DFT-r2SCAN predicts that monoclinic ZnLiKO2 [C2/m] has a K-projected ⟨ωph⟩ of 135 cm-1, a Li-projected ⟨ωph⟩ of 471 cm-1, a Zn-projected ⟨ωph⟩ of 187 cm-1 and an O-projected ⟨ωph⟩ of 371 cm-1. DFT-r2SCAN predicts that tetragonal BaCu4TiO17P4 [P4212] has a Ba-projected ⟨ωph⟩ of 89 cm-1, a Cu-projected ⟨ωph⟩ of 210 cm-1, a Ti-projected ⟨ωph⟩ of 354 cm-1, a P-projected ⟨ωph⟩ of 634 cm-1 and an O-projected ⟨ωph⟩ of 512 cm-1. DFT-r2SCAN predicts that Ruddlesden–Popper Ru3Sr4O10 [Cmce] has an average phonon frequency of 297 cm-1, a θD (from mean phonon frequency) of 569 K, a maximum phonon gap width Δω_max of 50 cm-1, a zero-point energy of 55.2 meV atom⁻¹ and a specific heat capacity at constant volume cV (T = 298 K) of 0.429 kJ/(kg K). DFT-r2SCAN predicts that Cu2GaAlS4 [I-4] has a Cu-projected ⟨ωph⟩ of 116 cm-1, a Ga-projected ⟨ωph⟩ of 181 cm-1, an Al-projected ⟨ωph⟩ of 327 cm-1 and a S-projected ⟨ωph⟩ of 284 cm-1. DFT-r2SCAN gives β-trigermanium tetranitride a Ge-projected ⟨ωph⟩ of 289 cm-1 and a N-projected ⟨ωph⟩ of 616 cm-1. DFT-r2SCAN predicts that monoclinic TiMn2S4 [Cm] has an average phonon frequency of 201 cm-1, a θD (from mean phonon frequency) of 385 K, a maximum phonon gap width Δω_max of 0 cm-1, a zero-point energy of 37.3 meV atom⁻¹ and a specific heat capacity at constant volume cV (T = 298 K) of 0.559 kJ/(kg K). DFT-r2SCAN predicts that Bi4V2O11 [P-1] has a Bi-projected ⟨ωph⟩ of 96 cm-1, a V-projected ⟨ωph⟩ of 406 cm-1 and an O-projected ⟨ωph⟩ of 375 cm-1. DFT-r2SCAN gives LiSi2N3 [Cmc21] a Li-projected ⟨ωph⟩ of 385 cm-1, a Si-projected ⟨ωph⟩ of 539 cm-1 and a N-projected ⟨ωph⟩ of 658 cm-1. DFT-r2SCAN predicts that Na2AgAs [Cmcm] has a Na-projected ⟨ωph⟩ of 137 cm-1, an Ag-projected ⟨ωph⟩ of 101 cm-1 and an As-projected ⟨ωph⟩ of 133 cm-1. r2SCAN+U gives NiAu2GeO4 [P2/m] a Ni-projected ⟨ωph⟩ of 241 cm-1, an Au-projected ⟨ωph⟩ of 105 cm-1, a Ge-projected ⟨ωph⟩ of 267 cm-1 and an O-projected ⟨ωph⟩ of 485 cm-1. DFT-r2SCAN predicts that B6P [R-3m] has a B-projected ⟨ωph⟩ of 730 cm-1 and a P-projected ⟨ωph⟩ of 433 cm-1. DFT-r2SCAN gives monoclinic MgBa2O3 [C2/c] a Ba-projected ⟨ωph⟩ of 100 cm-1, a Mg-projected ⟨ωph⟩ of 375 cm-1 and an O-projected ⟨ωph⟩ of 319 cm-1. r2SCAN+U predicts that cubic MnCaRb2F6 [Fm-3m] has a Rb-projected ⟨ωph⟩ of 75 cm-1, a Ca-projected ⟨ωph⟩ of 260 cm-1, a Mn-projected ⟨ωph⟩ of 214 cm-1 and a F-projected ⟨ωph⟩ of 220 cm-1. DFT-r2SCAN gives tetragonal AgSrSeF [P4/nmm] an Ag-projected ⟨ωph⟩ of 74 cm-1, a Sr-projected ⟨ωph⟩ of 125 cm-1, a Se-projected ⟨ωph⟩ of 126 cm-1 and a F-projected ⟨ωph⟩ of 247 cm-1. DFT-r2SCAN predicts that orthorhombic Al2Sr3Si2 [Immm] has a Sr-projected ⟨ωph⟩ of 104 cm-1, an Al-projected ⟨ωph⟩ of 245 cm-1 and a Si-projected ⟨ωph⟩ of 218 cm-1. DFT-r2SCAN predicts that Ca2InRhO6 [P21/c] has a Ca-projected ⟨ωph⟩ of 206 cm-1, an In-projected ⟨ωph⟩ of 172 cm-1, a Rh-projected ⟨ωph⟩ of 264 cm-1 and an O-projected ⟨ωph⟩ of 397 cm-1. DFT-r2SCAN predicts that BaBe2Si2O7 [Pmn21] has a Ba-projected ⟨ωph⟩ of 88 cm-1, a Be-projected ⟨ωph⟩ of 672 cm-1, a Si-projected ⟨ωph⟩ of 600 cm-1 and an O-projected ⟨ωph⟩ of 525 cm-1. DFT-r2SCAN predicts that monoclinic BaBOF3 [P21/c] has a Ba-projected ⟨ωph⟩ of 100 cm-1, a B-projected ⟨ωph⟩ of 870 cm-1, an O-projected ⟨ωph⟩ of 592 cm-1 and a F-projected ⟨ωph⟩ of 305 cm-1. DFT-r2SCAN gives tetragonal barium copper sulfide fluoride [P4/nmm] a Ba-projected ⟨ωph⟩ of 105 cm-1, a Cu-projected ⟨ωph⟩ of 81 cm-1, a S-projected ⟨ωph⟩ of 209 cm-1 and a F-projected ⟨ωph⟩ of 242 cm-1. DFT-r2SCAN predicts that trigonal ZnBi2O6 [P-31m] has an average phonon frequency of 318 cm-1, a θD (from mean phonon frequency) of 610 K, a maximum phonon gap width Δω_max of 18 cm-1, a zero-point energy of 59.1 meV atom⁻¹ and a specific heat capacity at constant volume cV (T = 298 K) of 0.309 kJ/(kg K). DFT-r2SCAN predicts that monoclinic BiYO4 [P2/c] has an Y-projected ⟨ωph⟩ of 184 cm-1, a Bi-projected ⟨ωph⟩ of 143 cm-1 and an O-projected ⟨ωph⟩ of 407 cm-1. DFT-r2SCAN gives A15 AlMo3 [Pm-3n] a Mo-projected ⟨ωph⟩ of 200 cm-1 and an Al-projected ⟨ωph⟩ of 327 cm-1. r2SCAN+rVV10 predicts that In(SeO3)Cl [Pbca] has an In-projected ⟨ωph⟩ of 154 cm-1, a Se-projected ⟨ωph⟩ of 263 cm-1, a Cl-projected ⟨ωph⟩ of 178 cm-1 and an O-projected ⟨ωph⟩ of 429 cm-1. r2SCAN+rVV10 gives orthorhombic Al4InSb5 [Imm2] an In-projected ⟨ωph⟩ of 119 cm-1, an Al-projected ⟨ωph⟩ of 276 cm-1 and a Sb-projected ⟨ωph⟩ of 121 cm-1. r2SCAN+rVV10 predicts that tetragonal LaPb2NaS4 [I4/mmm] has a Na-projected ⟨ωph⟩ of 142 cm-1, a Pb-projected ⟨ωph⟩ of 64 cm-1, a La-projected ⟨ωph⟩ of 105 cm-1 and a S-projected ⟨ωph⟩ of 180 cm-1. DFT-r2SCAN gives orthorhombic ZrLa2S5 [Pnma] a La-projected ⟨ωph⟩ of 111 cm-1, a Zr-projected ⟨ωph⟩ of 164 cm-1 and a S-projected ⟨ωph⟩ of 231 cm-1. DFT-r2SCAN predicts that Sr2BN2Br [R-3m] has a Sr-projected ⟨ωph⟩ of 125 cm-1, a B-projected ⟨ωph⟩ of 758 cm-1, a N-projected ⟨ωph⟩ of 511 cm-1 and a Br-projected ⟨ωph⟩ of 91 cm-1. DFT-r2SCAN predicts that orthorhombic AlCuCa2O5 [Ima2] has a Ca-projected ⟨ωph⟩ of 222 cm-1, a Cu-projected ⟨ωph⟩ of 256 cm-1, an Al-projected ⟨ωph⟩ of 473 cm-1 and an O-projected ⟨ωph⟩ of 411 cm-1. r2SCAN+rVV10 predicts that CsLaCdTe3 [Cmcm] has a Cs-projected ⟨ωph⟩ of 52 cm-1, a La-projected ⟨ωph⟩ of 99 cm-1, a Cd-projected ⟨ωph⟩ of 95 cm-1 and a Te-projected ⟨ωph⟩ of 93 cm-1. DFT-r2SCAN gives orthorhombic Ru4Si3 [Pnma] a Ru-projected ⟨ωph⟩ of 190 cm-1 and a Si-projected ⟨ωph⟩ of 302 cm-1. DFT-r2SCAN gives hexagonal CuDy3GeS7 [P63] a Dy-projected ⟨ωph⟩ of 99 cm-1, a Cu-projected ⟨ωph⟩ of 146 cm-1, a Ge-projected ⟨ωph⟩ of 217 cm-1 and a S-projected ⟨ωph⟩ of 254 cm-1. DFT-r2SCAN predicts that rhombohedral Ba7PtB6O18 [R-3] has a Ba-projected ⟨ωph⟩ of 101 cm-1, a Pt-projected ⟨ωph⟩ of 187 cm-1, a B-projected ⟨ωph⟩ of 876 cm-1 and an O-projected ⟨ωph⟩ of 458 cm-1.